Computed values

Crystal	Symmetry	Method	Electron effective mass m* [m_e]
tetragonal CaSc$_{2}$HfO$_{6}$	P4/mmm, No. 123	DFT (PBE)	0.63
orthorhombic AsNbO$_{4}$	Cmmm, No. 65	DFT (PBEsol)	0.22
rhombohedral InScO$_{3}$	R3c, No. 161	DFT (PBE)	0.39
orthorhombic Sc$_{3}$GaAl$_{2}$N$_{6}$	Amm2, No. 38	DFT (PBEsol)	0.62